crystal; symmetry; case; method; remark; result
CaPd2In7; I4/mmm; neutral Pd vacancy, 30-atom cell; HSE06; -; D(E) averaged from about 0.4 eV below to about 0.4 eV above EF 0.335 states/eV per atom
hexagonal AuAl; P-6m2, No. 187; -; HSE06; -; D(E) averaged from about 0.4 eV below to about 0.4 eV above EF 0.241 states/eV per atom
Ir21AlCd2; Immm; -; PBEsol; -; "D(E) averaged from about 0.4 eV below to about 0.4 eV above EF 0.882 states/eV per atom; energy relative to the composition-weighted average of Ir₇Cd and Ir₇Al in their Fm-3m forms -10.91 meV atom⁻¹"
A15 Ti₃Ir; Pm-3n, No. 223; Hf atom occupying a Ti lattice site, 1 in every 24 substituted; PBEsol; -; D(E) averaged from about 0.4 eV below to about 0.4 eV above EF 1.294 states/eV per atom
cubic Cu₃AsSe₄; P-43m, No. 215; Sb atom occupying an As lattice site, 1 in every 8 substituted; r²SCAN; -; D(E) averaged from about 0.4 eV below to about 0.4 eV above EF 0.405 states/eV per atom
trigonal Nb₃WSi₂C₆; P3m1, No. 156; neutral vacancy on the Si sublattice (site 1 of 2), periodic cell with 36 atoms; HSE06; -; D(E) averaged from about 0.4 eV below to about 0.4 eV above EF 0.327 states/eV per atom
tetragonal VRuMo₂O₁₀; P4, No. 75; -; SOGGA; -; "D(E) averaged from about 0.4 eV below to about 0.4 eV above EF 0.230 states/eV per atom; spin polarisation in the vicinity of the Fermi level 43.88 %; highest spin moment of any atom 0.574 Bohr magnetons"
tetragonal SrLa₂Bi₉; P4/mmm, No. 123; neutral La interstitial, periodic cell with 24 atoms; HISS; doubtful; D(E) averaged from about 0.4 eV below to about 0.4 eV above EF 0.372 states/eV per atom
hexagonal Ru₇Ir₃; P-6m2, No. 187; Fe atom occupying a Ru lattice site (site 4 of 4), dopant: Fe, 14.3%; rVV10; -; "D(E) averaged from about 0.4 eV below to about 0.4 eV above EF 0.980 states/eV per atom; spin polarisation in the vicinity of the Fermi level 0.82 %; total magnetic moment per cell 1.941 Bohr magnetons; highest spin moment of any atom 2.186 Bohr magnetons"
tetragonal CaCoMnGe₂; I-4m2, No. 119; neutral vacancy on the Co sublattice, periodic cell with 25 atoms; r2SCAN+rVV10; doubtful: the cells may be in different spin or electronic states, so their differences needn't come from the stated change; "D(E) averaged from about 0.4 eV below to about 0.4 eV above EF 0.548 states/eV per atom; spin polarisation in the vicinity of the Fermi level 2.37 %; total magnetic moment per cell 20.13 Bohr magnetons"
Fe2Zn2OTe3; P2221; neutral Fe vacancy, 32-atom cell; PBEsol; -; "D(E) averaged from about 0.4 eV below to about 0.4 eV above EF 0.702 states/eV per atom; spin polarisation in the vicinity of the Fermi level -10.37 %; total magnetic moment per cell 2.711 Bohr magnetons; highest spin moment of any atom 2.713 Bohr magnetons"
MgTi2C; R3m; P substituting for C, 1 in 7; r2SCAN+D3(BJ); -; D(E) averaged from about 0.4 eV below to about 0.4 eV above EF 0.664 states/eV per atom
Pt5NiGeSi2; C2; -; r²SCAN; -; D(E) averaged from about 0.4 eV below to about 0.4 eV above EF 0.316 states/eV per atom
tetragonal MnCoPd₆; P4/mmm, No. 123; neutral vacancy on the Pd sublattice (next to 4 Co and 8 Pd), periodic cell with 32 atoms; PBEsol; -; "D(E) averaged from about 0.4 eV below to about 0.4 eV above EF 1.085 states/eV per atom; spin polarisation in the vicinity of the Fermi level -34.70 %; total magnetic moment per cell 31.05 Bohr magnetons; highest spin moment of any atom 3.969 Bohr magnetons"
cubic Pd₃In; Pm-3m, No. 221; -; r2SCAN+D3(BJ)-ATM; -; D(E) averaged from about 0.4 eV below to about 0.4 eV above EF 0.695 states/eV per atom
rhombohedral Ti₄NbMo₃C₄; R3m, No. 160; neutral Mo-on-Ti antisite (site 1 of 2), periodic cell with 24 atoms; r²SCAN; -; D(E) averaged from about 0.4 eV below to about 0.4 eV above EF 0.742 states/eV per atom